Relaxed structures from a DFT study of these cases:
- interstitial B in VSi2 (P6222)
- a neutral Si vacancy in VSi2 (P6222)
- B trapped at a vacancy of Si in VSi2 (P6222)
- a neutral V vacancy in VSi2 (P6222)
- B trapped at a vacancy of V in VSi2 (P6222)
- B migration by the interstitial mechanism in VSi2 (P6222)

They can include metastable forms, forms that only their symmetry keeps from distorting, and reference structures, such as a clean host or a free molecule. Many lattices were held, and may come from another functional. Learned potentials proposed many of the starting structures, and made any amorphous part.

A supercell (1 B, 108 Si and 54 V atoms), relaxed in r2SCAN:
163
Lattice="0 0 12.6569 13.5951 0 0 -6.7976 11.7737 0" pbc="T T T"
Si 1.351 0.688 0.877
Si 5.447 11.087 0.877
V 3.419 1.974 1.049
Si 10.219 3.289 1.045
Si -3.421 8.485 1.046
V 3.379 9.799 1.049
Si 5.647 0.644 1.053
Si 10.124 0.652 1.056
V 12.459 1.914 1.064
V 7.928 1.962 1.055
Si 1.16 3.294 1.052
Si 5.692 3.289 1.053
Si -1.164 4.555 1.058
Si 3.372 4.565 1.054
Si 7.899 4.565 1.055
V -3.399 5.887 1.057
V 1.135 5.887 1.053
V 5.663 5.886 1.053
Si -1.102 7.209 1.055
Si 3.425 7.209 1.055
Si 7.962 7.218 1.058
Si 1.106 8.485 1.054
Si 5.637 8.479 1.053
V -1.13 9.811 1.055
V -5.661 9.86 1.065
Si -3.326 11.121 1.056
Si 1.151 11.13 1.053
B 0.001 -0.001 2.11
V 6.797 -0.001 3.163
V 11.37 0.026 3.155
Si 4.527 1.269 3.162
Si 9.059 1.279 3.174
Si 6.794 2.65 3.164
Si 2.272 2.652 3.167
Si 11.294 2.68 3.164
V 0 3.948 3.17
V 4.531 3.926 3.167
V 9.062 3.927 3.164
Si -2.266 5.212 3.167
Si 2.267 5.202 3.165
Si 6.795 5.2 3.166
Si 0.002 6.573 3.166
Si 4.53 6.57 3.165
Si 9.064 6.561 3.167
V -2.264 7.846 3.164
V 2.266 7.847 3.167
V 6.797 7.825 3.17
Si -4.497 9.093 3.164
Si 0.003 9.123 3.164
Si 4.525 9.121 3.167
Si -2.261 10.494 3.174
Si 2.271 10.504 3.162
V -4.572 11.746 3.155
Si -0.081 1.513 3.343
Si 6.878 10.259 3.344
Si 3.427 0.633 5.266
Si 7.956 0.638 5.274
Si 12.466 0.626 5.315
V 1.153 1.966 5.312
V 5.66 1.96 5.271
V 10.192 1.965 5.279
Si -1.171 3.304 5.292
Si 3.375 3.288 5.276
Si 7.9 3.287 5.274
Si 1.165 4.565 5.279
Si 5.692 4.563 5.274
Si 10.217 4.566 5.277
V -1.134 5.888 5.279
V 3.399 5.887 5.272
V 7.931 5.886 5.279
Si -3.42 7.207 5.277
Si 1.105 7.21 5.274
Si 5.632 7.208 5.28
Si -1.103 8.486 5.274
Si 3.422 8.485 5.276
Si 7.968 8.469 5.292
V -3.395 9.809 5.279
V 1.137 9.813 5.271
V 5.644 9.807 5.312
Si -5.669 11.147 5.314
Si -1.158 11.134 5.274
Si 3.37 11.14 5.267
Si 1.105 0.64 7.4
Si 5.637 0.637 7.38
Si 10.164 0.639 7.384
V -1.133 1.966 7.385
V 3.399 1.961 7.379
V 7.931 1.962 7.381
Si 1.161 3.298 7.393
Si 5.694 3.285 7.381
Si 10.223 3.288 7.386
Si -1.161 4.57 7.393
Si 3.372 4.564 7.384
Si 7.902 4.56 7.386
V -3.399 5.887 7.388
V 1.133 5.89 7.385
V 5.664 5.883 7.386
Si -1.105 7.213 7.386
Si 3.425 7.209 7.384
Si 7.958 7.203 7.393
Si -3.426 8.485 7.386
Si 1.104 8.488 7.381
Si 5.637 8.475 7.394
V -1.134 9.811 7.381
V 3.399 9.812 7.379
V 7.93 9.807 7.385
Si -3.367 11.135 7.384
Si 1.161 11.136 7.38
Si 5.692 11.133 7.4
V 2.269 0.002 9.491
V 6.797 0 9.489
Si 0.002 1.278 9.477
Si 4.538 1.28 9.483
Si 9.061 1.275 9.49
Si 6.799 2.65 9.49
Si 2.276 2.654 9.483
Si 11.326 2.652 9.492
V -0.001 3.924 9.497
V 4.535 3.926 9.491
V 9.064 3.924 9.495
Si -2.267 5.202 9.496
Si 2.267 5.203 9.492
Si 6.799 5.2 9.495
Si -0.002 6.574 9.495
Si 4.531 6.571 9.493
Si 9.064 6.573 9.497
V -2.267 7.85 9.495
V 2.263 7.847 9.491
V 6.798 7.849 9.497
Si -4.529 9.122 9.492
Si -0.002 9.123 9.49
Si 4.521 9.119 9.483
Si -2.264 10.498 9.49
Si 2.259 10.494 9.483
Si 6.795 10.496 9.477
V 4.528 11.771 9.491
Si 3.447 0.638 11.584
Si 7.951 0.642 11.599
Si 12.488 0.665 11.562
V 1.126 1.982 11.564
V 5.666 1.962 11.598
V 10.191 1.965 11.597
Si -1.165 3.285 11.61
Si 3.371 3.292 11.597
Si 7.901 3.288 11.602
Si 1.16 4.567 11.6
Si 5.692 4.563 11.602
Si 10.222 4.564 11.602
V -1.132 5.882 11.605
V 3.399 5.887 11.604
V 7.93 5.892 11.605
Si -3.425 7.209 11.602
Si 1.106 7.211 11.602
Si 5.637 7.206 11.601
Si -1.104 8.486 11.602
Si 3.426 8.482 11.597
Si 7.962 8.489 11.61
V -3.394 9.809 11.598
V 1.132 9.812 11.598
V 5.671 9.792 11.565
Si -5.691 11.109 11.562
Si -1.154 11.132 11.599
Si 3.351 11.135 11.585

A supercell (1 B, 107 Si and 54 V atoms), relaxed in r2SCAN:
162
Lattice="0 0 12.6569 13.5951 0 0 -6.7976 11.7737 0" pbc="T T T"
Si 10.182 0.634 1.048
V -1.12 1.962 1.036
Si -3.43 11.158 1.036
B 1.103 0.638 1.054
Si 5.621 0.633 1.05
V 3.361 1.94 1.054
V 7.929 1.961 1.053
Si 1.151 3.222 1.072
Si 5.691 3.285 1.054
Si 10.229 3.286 1.054
Si -1.155 4.56 1.053
Si 3.359 4.551 1.058
Si 7.902 4.562 1.054
V -3.398 5.887 1.054
V 1.132 5.884 1.056
V 5.663 5.886 1.055
Si -1.105 7.211 1.054
Si 3.429 7.212 1.056
Si 7.961 7.216 1.054
Si -3.426 8.493 1.055
Si 1.103 8.486 1.054
Si 5.64 8.501 1.06
V -5.657 9.824 1.072
V -1.135 9.812 1.052
V 3.406 9.816 1.054
Si 1.162 11.137 1.052
Si 5.802 11.198 1.054
Si 0.064 1.235 3.045
V 2.245 0.007 3.112
Si -2.28 10.505 3.147
V 4.539 11.771 3.149
V 6.794 0.002 3.159
Si 4.527 1.278 3.157
Si 9.069 1.275 3.157
Si 6.797 2.647 3.162
Si 11.347 2.635 3.155
Si 2.271 2.655 3.166
V 0.003 3.92 3.16
V 4.533 3.925 3.164
V 9.066 3.921 3.162
Si -2.264 5.194 3.162
Si 2.265 5.2 3.164
Si 6.798 5.199 3.164
Si -0.001 6.574 3.163
Si 4.532 6.573 3.166
Si 9.064 6.571 3.164
V -2.267 7.849 3.163
V 6.798 7.846 3.166
V 2.266 7.85 3.164
Si -4.531 9.122 3.166
Si -0.003 9.128 3.162
Si 4.533 9.129 3.162
Si 2.266 10.498 3.162
Si 6.796 10.486 3.172
Si 12.509 0.647 5.242
Si 3.417 0.636 5.261
Si 7.959 0.637 5.269
V 1.13 1.958 5.257
V 5.661 1.961 5.27
V 10.2 1.961 5.267
Si -1.157 3.28 5.266
Si 3.37 3.285 5.275
Si 7.903 3.286 5.272
Si 1.158 4.561 5.273
Si 5.692 4.562 5.274
Si 10.226 4.56 5.271
V -1.133 5.886 5.272
V 3.398 5.886 5.275
V 7.931 5.886 5.274
Si -3.425 7.21 5.273
Si 1.105 7.211 5.273
Si 5.637 7.211 5.276
Si -1.107 8.489 5.272
Si 3.427 8.488 5.274
Si 7.959 8.488 5.275
V -3.399 9.812 5.271
V 1.134 9.811 5.272
V 5.667 9.811 5.275
Si -5.685 11.138 5.265
Si -1.165 11.134 5.265
Si 3.38 11.137 5.269
Si 1.106 0.638 7.383
Si 5.635 0.636 7.378
Si 10.172 0.638 7.378
V -1.131 1.96 7.38
V 3.397 1.961 7.383
V 7.93 1.962 7.38
Si 1.162 3.282 7.381
Si 5.691 3.285 7.383
Si 10.225 3.285 7.38
Si -1.161 4.558 7.381
Si 3.369 4.562 7.387
Si 7.901 4.562 7.383
V -3.399 5.886 7.383
V 1.133 5.885 7.384
V 5.664 5.886 7.385
Si -1.105 7.211 7.383
Si 3.428 7.212 7.385
Si 7.957 7.212 7.385
Si -3.43 8.489 7.385
Si 1.105 8.487 7.383
Si 5.638 8.49 7.388
V -5.665 9.814 7.385
V -1.134 9.812 7.381
V 3.401 9.812 7.382
Si -3.374 11.138 7.384
Si 1.163 11.136 7.38
Si 5.701 11.14 7.383
V 2.26 0 9.509
V 6.797 -0.001 9.49
V 11.331 0.002 9.491
Si 0.006 1.28 9.5
Si 4.53 1.275 9.49
Si 9.064 1.275 9.489
Si 2.26 2.642 9.505
Si 6.797 2.649 9.492
Si 11.331 2.649 9.49
V 0 3.924 9.495
V 4.529 3.922 9.496
V 9.063 3.925 9.491
Si -2.266 5.201 9.492
Si 2.262 5.196 9.5
Si 6.798 5.2 9.494
Si 0 6.572 9.494
Si 4.532 6.575 9.497
Si 9.062 6.577 9.494
V -2.266 7.849 9.493
V 2.267 7.85 9.494
V 6.799 7.852 9.498
Si -4.535 9.131 9.5
Si 0 9.124 9.492
Si 4.538 9.131 9.496
Si -2.268 10.497 9.493
Si 2.266 10.498 9.492
Si 6.815 10.511 9.524
Si 3.434 0.639 11.599
Si 7.958 0.639 11.6
Si 12.479 0.643 11.594
V 5.665 1.963 11.601
V 10.194 1.964 11.6
Si -1.161 3.287 11.6
Si 3.372 3.281 11.608
Si 7.902 3.287 11.601
Si 1.159 4.547 11.618
Si 5.69 4.563 11.604
Si 10.222 4.564 11.602
V -1.133 5.886 11.603
V 3.399 5.883 11.607
V 7.929 5.891 11.603
Si -3.43 7.215 11.604
Si 1.107 7.206 11.603
Si 5.64 7.216 11.608
Si -1.106 8.486 11.602
Si 3.427 8.488 11.603
Si 7.954 8.51 11.61
V -3.401 9.816 11.606
V 1.134 9.81 11.602
V 5.665 9.819 11.616
Si -1.16 11.135 11.602
Si 3.376 11.134 11.603
V 1.13 1.941 11.653
Si -5.695 11.211 11.72

A supercell (1 B, 108 Si and 53 V atoms), relaxed in r2SCAN:
162
Lattice="0 0 12.6569 13.5951 0 0 -6.7976 11.7737 0" pbc="T T T"
Si 5.922 0.688 0.854
V 7.965 1.977 1.044
Si 1.163 3.282 1.047
Si 5.69 3.289 1.048
Si 1.106 8.484 1.048
V 7.906 9.79 1.035
Si -3.663 11.098 0.965
Si 1.216 11.119 1.05
Si 5.689 11.129 1.046
Si 10.184 0.645 1.051
Si 1.137 0.656 1.104
V 3.395 1.92 1.051
V -1.119 1.96 1.066
Si 10.232 3.288 1.055
Si -1.159 4.57 1.055
Si 3.367 4.553 1.06
Si 7.906 4.564 1.052
V 1.133 5.889 1.058
V 5.666 5.885 1.052
V 10.196 5.884 1.055
Si -1.105 7.219 1.057
Si 3.426 7.208 1.055
Si 7.959 7.209 1.055
Si -3.436 8.493 1.059
Si 5.635 8.484 1.051
V 3.398 9.81 1.053
V -1.122 9.853 1.056
B 4.592 0.013 2.08
Si 6.801 10.505 3.142
Si 0.001 1.268 3.203
Si 9.059 1.269 3.16
Si 6.794 2.643 3.159
Si 11.336 2.643 3.17
Si 2.225 2.66 3.162
V -0.003 3.931 3.161
V 9.063 3.927 3.165
V 4.535 3.955 3.172
Si -2.267 5.201 3.166
Si 2.265 5.196 3.167
Si 6.799 5.2 3.162
Si -0.002 6.565 3.166
Si 4.535 6.573 3.164
Si 9.062 6.592 3.163
V -2.266 7.828 3.163
V 2.267 7.847 3.164
V 6.794 7.841 3.167
Si 0.019 9.105 3.167
Si 4.543 9.13 3.16
Si -4.551 9.155 3.171
Si 2.271 10.493 3.174
V -0.038 11.746 3.159
V 4.538 11.771 3.164
Si 4.419 1.499 3.324
Si -2.213 10.297 3.34
Si -5.617 11.136 5.218
Si 3.292 0.628 5.276
Si 7.958 0.635 5.27
Si 12.484 0.64 5.286
V 1.121 1.977 5.3
V 5.667 1.965 5.301
V 10.185 1.963 5.272
Si -1.161 3.286 5.276
Si 3.354 3.296 5.285
Si 7.9 3.287 5.271
Si 1.152 4.569 5.277
Si 5.694 4.566 5.277
Si 10.219 4.563 5.274
V -1.133 5.888 5.277
V 3.397 5.892 5.276
V 7.93 5.882 5.269
Si -3.432 7.21 5.275
Si 1.111 7.209 5.276
Si 5.639 7.207 5.274
Si -1.102 8.476 5.288
Si 3.432 8.487 5.271
Si 7.958 8.489 5.272
V -3.424 9.795 5.324
V 1.139 9.81 5.277
V 5.677 9.814 5.265
Si -1.143 11.144 5.312
Si 3.371 11.135 5.276
Si 1.096 0.625 7.379
Si 5.627 0.644 7.394
Si 10.171 0.637 7.378
V -1.133 1.963 7.387
V 3.4 1.965 7.386
V 7.927 1.962 7.375
Si 1.162 3.288 7.392
Si 5.687 3.294 7.389
Si 10.227 3.286 7.38
Si -1.162 4.563 7.387
Si 3.372 4.571 7.39
Si 7.902 4.564 7.382
V -3.398 5.883 7.384
V 1.132 5.89 7.387
V 5.664 5.889 7.384
Si -1.106 7.206 7.392
Si 3.428 7.213 7.385
Si 7.956 7.207 7.38
Si -3.432 8.48 7.394
Si 1.106 8.486 7.384
Si 5.64 8.49 7.38
V -1.134 9.811 7.385
V 3.402 9.812 7.38
V 7.925 9.811 7.383
Si -3.372 11.144 7.388
Si 1.163 11.135 7.383
Si 5.7 11.131 7.382
V 6.801 0.004 9.487
V 11.329 0.001 9.488
Si 0.004 1.275 9.487
Si 4.527 1.273 9.481
Si 9.073 1.284 9.479
Si 2.264 2.648 9.492
Si 6.809 2.655 9.477
Si 11.332 2.652 9.492
V 0.001 3.924 9.494
V 4.533 3.923 9.5
V 9.068 3.928 9.489
Si -2.264 5.202 9.495
Si 2.265 5.199 9.496
Si 6.8 5.203 9.491
Si 0 6.574 9.496
Si 4.531 6.574 9.494
Si 9.064 6.574 9.492
V 2.266 7.85 9.494
V 6.795 7.847 9.492
V -2.265 7.851 9.495
Si -4.54 9.124 9.487
Si 0.002 9.123 9.491
Si 4.531 9.123 9.488
Si -2.276 10.495 9.472
Si 2.27 10.499 9.488
Si 6.798 10.495 9.49
V -4.533 11.77 9.492
Si 3.426 0.642 11.579
Si 7.986 0.638 11.577
Si 12.493 0.644 11.598
V 1.127 1.963 11.596
V 5.664 1.985 11.552
V 10.204 1.96 11.597
Si -1.157 3.284 11.605
Si 3.366 3.28 11.606
Si 7.905 3.293 11.593
Si 1.159 4.565 11.603
Si 5.695 4.568 11.598
Si 10.225 4.563 11.601
V -1.133 5.89 11.604
V 3.402 5.882 11.605
V 7.931 5.887 11.603
Si -3.424 7.21 11.603
Si 1.107 7.209 11.601
Si 5.638 7.209 11.6
Si -1.101 8.488 11.607
Si 3.43 8.485 11.601
Si 7.958 8.483 11.592
V -3.392 9.804 11.578
V 1.137 9.808 11.594
V 5.663 9.812 11.594
Si -5.712 11.145 11.595
Si -1.164 11.105 11.553
Si 3.383 11.131 11.599
